HSE06@PBE predicts that a (0001)-oriented corundum-type diindium trioxide surface [R-3c, No. 167] (12.3 Å thick) has a theoretical band gap of 2.68 eV. When bulk In2O3 (corundum type, R-3c) is measured, the band gap is 3.0 eV (approximate).
PBEsol gives Al2 As1 P1 [Pmn21, No. 31] a bulk modulus of 79 GPa.
PBE gives Sb substituting for Si (Sb_Si) in Co3 Ni1 Si8 [Pm-3m, No. 221] (1/16 substitution) a density of states within about 0.4 eV of the Fermi level of 0.228 states/eV per atom.
PBE+D3(BJ) gives a neutral Na vacancy in NaLi3H4 [Pm-3m] (32-atom cell) (remark: doubtful) a net spin moment of the cell of 0.000 μB and a largest spin moment on one atom of 0.000 μB.